Simulation summary

crystal, space group, method, E_form [eV atom⁻¹]
BiSn4In, C2/m, r2SCAN+rVV10, 0.15